Simulation summary

According to DFT-r2SCAN, a (001)-oriented slab of Pb2RuBiO6 (around 8 Å in thickness, indices relative to the ordered structure's axes, outermost Pb exchanged for Sn) has an electron affinity of 4.97 eV.
According to MACE-MPA-0+D3(BJ) (machine-learned potential), In8SeS7 in R3m has a formation energy of -0.60 eV per atom.
According to DFT-HSE06, Zr_Hf (site 2 of 2) in Hf3TaRu4 in #123 (site fraction 1/12) has a density of states within about 0.4 eV of the Fermi level of 0.422 states/eV per atom.
At the DFT (LDA) level, Bi_Si (3-fold site) in dibarium silicide (Ba2Si) in #157 (site fraction 1/9) (remark: doubtful: it includes the strain energy of another functional's geometry) shows a substitution energy of -1.43 eV.
According to PET-OMAD-S (machine-learned potential), InGa3Al4Sb4As4 in #1 has a formation energy of -0.20 eV per atom.
At the DFT-PBEsol level, Zr_Cr in C11b Cr2Al (site fraction 1/18) shows a substitution energy of 1.47 eV.
At the DFT-PBEsol level, RbK2Ag3Sb2 in R-3m shows a calculated widest gap near the Fermi level of 1.087 eV and a calculated gap between filled and empty levels of 1.087 eV.
At the DFT-HSE06 level, HgZn3STe3 in #156 shows a mean electron effective mass of 0.11 electron masses.
According to DFT-HSE06, neutral Va_Sb (next to 10 Zr) in Zr10MnSb5 in #5 (32 atoms per supercell, pure elements as reference) (remark: doubtful: it includes the strain energy of another functional's geometry) has a formation energy of 4.75 eV.
According to PET-OMat-S (machine-learned potential), NbMoW6 in #47 has a volume of 16.3 Å³ per atom.
At the r2SCAN+D3(BJ)-ATM+SOC level, Cd_Au in L12 Au3Cu (site fraction 1/24) shows a density of states within about 0.4 eV of the Fermi level of 0.303 states/eV per atom.
At the DFT-PBEsol level, VW2 in I4/mmm shows a formation energy of -0.10 eV per atom.
At the AM05 level, Sr2Te5Se in #35 shows a formation energy of -0.85 eV per atom.
According to DFT-r2SCAN, Cu2InFeSe4 in #121 has a density of states within about 0.4 eV of the Fermi level of 0.364 states/eV per atom, a spin polarisation near the Fermi level of -16.67 % and a largest spin moment on one atom of 3.590 μB.
At the DFT-HSE06 level, neutral Mg_In in MgPd3In3 in #166 (28 atoms per supercell, pure elements as reference) (remark: doubtful: it includes the strain energy of another functional's geometry) shows a formation energy of -0.35 eV.
According to DFT-HSE06, Ir4CoRu4 in #44 (remark: doubtful: it includes the strain energy of another functional's geometry) has an energy of mixing from Ir4Co5 and Ir4Ru5 in the I4/mmm structure of 114.6 meV/atom.
At the r2SCAN+SOC level, the (100) surface of CaPdBi in Pnma (14.8 Å film) shows a work function of 3.90 eV.
At the HSE12s level, the (10-11) surface plane of Pd7Ag6 in #166 (d_slab = 13.3 Å) (remark: doubtful: it includes the strain energy of another functional's geometry) shows a surface energy of 0.99 J/m².
According to DFT-PBEsol, Ta_Nb in Zr4NbZn3 in #123 (site fraction 1/4) has a substitution energy of 0.15 eV.
At the PET-OMat-S (machine-learned potential) level, TiPt2Al4 in #166 shows an elastic constant C44 of 57.80 GPa, a Poisson's ratio (Hill average) of 0.311, a longitudinal speed of sound in a polycrystal of 5.229 km/s, a transverse speed of sound in a polycrystal of 2.739 km/s and an elastic Debye temperature of 362.0 K.
At the DFT-HSE06 level, the (10-11) surface of Co2CuSn4 in R-3m (7.0 Å film) shows a work function of 4.35 eV.
According to DFT-r2SCAN, Au_Pd in MgPtPd2 in #123 (site fraction 1/16) has a substitution energy of -0.02 eV.
At the r2SCAN+rVV10 level, Bi_Te (site 2 of 2) in RbTe in #189 (site fraction 1/18) shows a net spin moment of the cell of 1 μB and a largest spin moment on one atom of 0.389 μB.
According to DFT-r2SCAN, Y5CN4 in R-3m has a lowest optical phonon at the zone centre (negative if imaginary) of 87.56 cm⁻¹.